Computed values

1. LuTa₇Ru₂(001) slab (P4/mmm): DFT-r2SCAN surface formation energy 2.12 J m-2
2. HfO2: monoclinic HfO2 with 1 N and 1 O added, in charge state −1, structure 3fd321: our DFT code (PBEsol) E_rel (start = 0) -2.34 eV
3. Sr₂Al₂O₅ (Ima2): DFT-r2SCAN volume 12.4 Å³/atom
4. Rh₂FeIn (Fm-3m): DFT-r2SCAN ρ 10.46 g/cm^3, cohesive energy 4.84 eV atom⁻¹, electronic DOS g(EF) 1.016 per eV per atom
5. Y₂Ni₂I (P6₃/mmc): DFT-r2SCAN E_f -0.72 eV atom⁻¹
6. CuAl2-type Mo₂B(211) slab: DFT-PBE E_vac − EF 4.67 eV
7. LaPtPb (P-62m): r²SCAN+rVV10 E_f -1.01 eV atom⁻¹
8. germanium containing 10^20.21 thallium atoms per cm³ and grown at 450 °C: VASP (PBEsol with hybrid band edges) (remark: in holes, at the solubility limit) base-10 logarithm of the doping limit per cm³ 13.90
9. RbIn(OH)4 (I-4): DFT-r2SCAN magnetic moment 0.00 μB/atom
10. Si with 10% Ge, doped with 10^20.22 cm⁻³ Ga, grown at 600 °C: VASP (PBEsol with hybrid band edges) (remark: in holes, at the solubility limit) base-10 logarithm of the doping limit per cm³ 18.68
11. ReAlSi (Fdd2): DFT-r2SCAN E_f -0.43 eV atom⁻¹
12. PbAc₂I₂ (P-3m1): rev-vdW-DF2 E_f -1.13 eV atom⁻¹
13. Bi₂Zr₂S₇ (R-3m): DFT-HSE06 computed direct band gap 1.55 eV
14. Rb₃YAs₂ (Ibam): DFT-HSE06 computed direct band gap 1.29 eV
15. Rb₂TiCl₄F₂ (C2/m): r²SCAN+rVV10 volume 24.5 Å³/atom
16. MgCd₃Te₄ (P-43m): the study of doping limits (r²SCAN+rVV10, against HSE06's band edges) p-type doping limit above the VBM 0.24 eV, n-type doping limit below the CBM 0.57 eV, min(n-type doping limit below CBM, p-type doping limit above VBM) 0.24 eV